Computed values

Compound & System & Theory & Remark & Result \\
\hline
CH3C(CH2)OH on the Ni/Si-terminated (111) surface of NiSi & - & rev-vdW-DF2 & - & change in zero-point vibrational energy (ZPVE) upon adsorption 0.03 eV; q_ads (Bader) -1.32 e; Δφ on adsorption at 1.16 nm² per adsorbate -0.85 eV; harmonic ν_max of the adsorbate 3477 cm-1 \\
sixth intermediate in the aqueous cleavage of the Si-O bond of Si(NH2)2(OH)-OSiH3 (a cluster model of silicon oxynitride) by water (helped by H3PO4) & 3 further explicit waters, etchant at 1 mol/L, associative path; at this point: adduct & ωB97M-V/SMD//B3LYP-D4 & - & Wiberg bond order (WBO) of the silicon–oxygen bond to the leaving group 0.60; net atomic charge of the silicon centre from intrinsic atomic orbitals 1.79 e; IAO-derived partial atomic charge on the O being displaced -1.03 e \\
O2CH⁻ formation from Cu(O2CH)2 by gas-phase DEA with loss of neutral Cu(O2CH) & - & PBE0-D3(BJ)//ωB97X-D3(BJ) & not checked against measurements & thermodynamic threshold (T = 0 K) 0.22 eV \\
c-indium sesquioxide & substitutional aluminum impurity at the indium site next to a substitutional carbon impurity at the oxygen site (Al_In–C_O), lowest-energy configuration for each charge state & HSE06 & not checked against measurements & CTL (+4/+2) referenced to the valence band edge, cell volume changed hydrostatically by -1.5% 2.189 eV; (+4/+2) transition level above the valence band maximum under -2% biaxial (001) in-plane strain, for the lowest-energy orientation 2.096 eV; (+4/+2) transition level above the valence band maximum under +2% biaxial (001) in-plane strain, for the lowest-energy orientation 2.252 eV; (+4/+2) charge transition level above the VBM at -1% strain under uniaxial stress along [110], most favorable defect orientation 2.214 eV; (+4/+2) charge transition level above the VBM at +1% strain under uniaxial stress along [110], most favorable defect orientation 2.246 eV \\